Compound & Space group & Functional & Result \\
\hline
ScAuCaSe$_3$ & P2$_1$/m & DFT-r2SCAN & Au–Se nearest-neighbor distance 2.61 Å; Sc–Se nearest-neighbor distance 2.74 Å; Ca–Se nearest-neighbor distance 2.97 Å \\
AuPd$_2$Ac$_2$ & Cmmm & DFT-r2SCAN & shortest Pd–Pd distance 2.80 Å; Pd–Au nearest-neighbor distance 2.86 Å; Ac–Pd nearest-neighbor distance 3.08 Å \\